Computed values

PtTaTe5 [Cmcm, no. 63] by r²SCAN+rVV10 => ΔEf -0.4 eV per atom
TiRh [Pnma] by r2SCAN => ρ_calc 8.23 g/cm^3, E_coh per atom 5.82 eV per atom, Fermi-level density of states 0.733 per eV per atom [observed: TiRh (phase not stated): density = 8.31 g/cm³]